According to DFT (LDA), Co3NiAl4 intermetallic (R3) (-1% strain applied along the [11-20] axis) has a N(E) within ~0.2 eV of EF of 0.776 states/eV per atom.